compound, symmetry, theory, remark, result
Ni6InSb, Pmm2, DFT-r2SCAN, -, principal EFG component Vzz at the In site 0.98 ×10²¹ V/m²; In quadrupolar asymmetry parameter ηQ 0.84; magnitude of e²qQ/h at the In site 18.3 MHz; position of the highest-frequency peak in the indium NQR spectrum 2.87 MHz; principal EFG component Vzz at the Sb site 2.43 ×10²¹ V/m²; Sb quadrupolar asymmetry parameter ηQ 0.82
CaRhPd2Ga4, R-3m, DFT-r2SCAN, -, "electron occupation of the 4p subshell per gallium atom 2.2; gallium 4p band centre (filled states only, Fermi level at zero) -3.42 eV"
Ca5Zn4Sn, P4/mmm, DFT-r2SCAN, -, NN Ca–Zn separation 3.13 Å; NN Ca–Sn separation 3.32 Å
monoclinic Ag3HfBr2F6, "C2/m, monoclinic", DFT-r2SCAN, -, Js 0.050 T; degree of spin polarisation at the Fermi energy -61 %
tetragonal CaScZn2, "P4/mmm, tetragonal", DFT-r2SCAN, -, density of states at the Fermi energy 0.48 per eV per atom
monoclinic Y6IrSe3S2, "C2/m, monoclinic", DFT-r2SCAN, -, ΔHf -1.94 eV/atom
monoclinic Y5Zn, "C2/m, monoclinic", DFT-r2SCAN, -, elastic stiffness C44 33.9 GPa; elastic stiffness C55 24.4 GPa; elastic stiffness C66 31.4 GPa; elastic stiffness C15 -4.8 GPa; elastic stiffness C25 -3.3 GPa; elastic stiffness C35 8.3 GPa
Al12Si, Im-3, DFT-r2SCAN, "metallic, and in good metals electrons carry most of the heat", B/G ratio 2.59; longitudinal wave velocity 6.66 km/s; transverse wave speed cT 3.36 km/s; vm 3.77 km/s; Debye temperature 440 K; minimum lattice thermal conductivity 1.1 W m-1 K-1
trigonal Rb3BaNi2F9, "P-3m1, trigonal", r2SCAN+U, -, electron effective mass in the ab plane 15 m₀; c-axis electron effective mass 31 m₀
orthorhombic Pd2SnGe, "Pmc21, orthorhombic", DFT-r2SCAN, -, density of states at the Fermi energy 0.27 per eV per atom
orthorhombic RbLiCl2, "Cmcm, orthorhombic", r2SCAN+rVV10, -, electron occupation of the 4p subshell per rubidium atom 6.0; Rb 4p-band center vs. VBM (occupied states) -8.32 eV; electron occupation of the 3p subshell per chlorine atom 5.8; Cl 3p-band center vs. VBM (occupied states) -0.85 eV
Eu2B5O9Br, Pnn2, DFT-HSE06, -, calculated bandgap energy 3.36 eV